First-principles data

Calculations on the 99Ru Mössbauer spectrum of La$_{4}$RuAu (C2/c) with r2SCAN meta-GGA yield a δ$_{IS}$ (Ru, rel. to Ru metal) of 0.12 mm/s, a Ru quadrupole coupling constant of 0.87 mm/s, an electric field gradient (EFG) V$_{zz}$ at ruthenium nuclei of 11.3 ×10²¹ V/m² and an EFG asymmetry parameter η at the Ru site of 0.50.